PET-MAD-S 1.6 (machine-learned potential) predicts that K2BaSrI6 in R3 (-0.5% biaxial strain in the (0001) plane) has a cell volume per atom of 50.0 A^3/atom. SevenNet-0 (machine-learned potential) predicts that MgLaScCd in No. 216 has a cell volume per atom of 26.6 A^3/atom. r²SCAN gives CaS₃ in No. 41 a cell volume per atom of 22.4 A^3/atom. r²SCAN predicts that Mg₃Ti₂Ru in No. 123 has a cell volume per atom of 18.5 A^3/atom. rVV10 gives Sn₃Te₅Se in No. 146 a cell volume per atom of 31.7 A^3/atom. r2SCAN+D3(BJ) predicts that CH₄ in No. 217 (pressurized to 2 GPa) (remark: doubtful: two programs disagree under rVV10) has a cell volume per atom of 7.3 A^3/atom. r²SCAN gives Hf₂AlC in No. 166 a cell volume per atom of 16.5 A^3/atom. GGA-PBEsol gives MgPb₂SnS₄ in No. 10 a cell volume per atom of 23.2 A^3/atom.